| Crystal | System | Method | Remark | out-of-plane IR intensity per cell [km/mol] |
|---|---|---|---|---|
| hydroxylated (101) face of α-cristobalite SiO$_{2}$ with 4.9 OH nm⁻² present as single silanols | band of the bend of OH bonded to Si (one mode per cell) at the reacting site before the step O-HfCl(OH)2* + H2O → O-Hf(OH)3* + HCl (earlier: HfCl4 binds at O-H and loses Cl as HCl, then H2O replaces the grafted group's Cl with OH, releasing HCl (twice)), 1.6 nm² cell | rev-vdW-DF2 | not checked against measurements | 34 |